Simulation summary

With rev-vdW-DF2, we obtain for WMoVS6 (No. 8) an electronic DOS in a window of about ±0.2 eV centered on the Fermi energy of 0.382 states/eV per atom.
With PBEsol, we obtain for the (001) surface plane of CoCu (No. 10) (22.3 Å thin film) an electronic DOS in a window of about ±0.2 eV centered on the Fermi energy of 0.923 states/eV per atom, a degree of spin polarisation around EF of -64.52 % and a max. atomic spin moment ms of 1.731 Bohr magnetons.
Calculations on the (010) surface of Ag2Ni3Sn2 (Cm) (6.0 Å film) with LDA yield an electronic DOS in a window of about ±0.2 eV centered on the Fermi energy of 0.738 states/eV per atom.
Calculations on B2 ruthenium aluminide with PBE yield an electronic DOS in a window of about ±0.2 eV centered on the Fermi energy of 0.785 states/eV per atom and a mean magnitude of the group velocity on the Fermi surface of 5.611 10⁵ m/s.
Calculations on the (10-10) surface plane of PtSeTe (No. 164) (13.6 Å thin film) with PBE yield an electronic DOS in a window of about ±0.2 eV centered on the Fermi energy of 0.347 states/eV per atom.
Calculations on the (11-20) surface plane of moncheite (platinum ditelluride) (8.1 Å thin film) with PBEsol yield an electronic DOS in a window of about ±0.2 eV centered on the Fermi energy of 0.641 states/eV per atom.
With r2SCAN, we obtain for NiAgIn (No. 156) an electronic DOS in a window of about ±0.2 eV centered on the Fermi energy of 0.467 states/eV per atom.
With PBE, we obtain for a (100) surface slab of Y2Sc3N5 (approximately 10 Å thick, {211} in cubic notation, with indium replacing the outermost yttrium) an electronic DOS in a window of about ±0.2 eV centered on the Fermi energy of 0.483 states/eV per atom.